Zn2VSe4 (I-4) was studied in DFT (PBEsol), where its theoretical band gap equals 0.0 eV.